[r2SCAN meta-GGA] Mg6AgGa5 in Cmmm: single-crystal elastic constant C44 = 23.4 GPa, single-crystal elastic constant C55 = 24.0 GPa, single-crystal elastic constant C66 = 32.2 GPa
[r²SCAN+rVV10 shifted to the HSE06 gap] C2H2F5N3S in P21/c: refractive index n (λ → ∞) = 1.59, optical dielectric constant = 2.52, refractive index at 589 nm = 1.60, long-wavelength refractive-index anisotropy = 0.100, birefringence at 589 nm = 0.106, Abbe value = 49